First-principles data

Task: estimate the r²SCAN result for BaPd2SnS4 (barium palladium tin sulfide) in I-42m, No. 121.
Answer: electric field gradient V_zz at S -14.5 ×10²¹ V/m², quadrupole asymmetry parameter for sulfur 0.42, S quadrupolar coupling constant C_Q (absolute value) 24.3 MHz and position of the highest-frequency peak in the sulfur NQR spectrum 12.5 MHz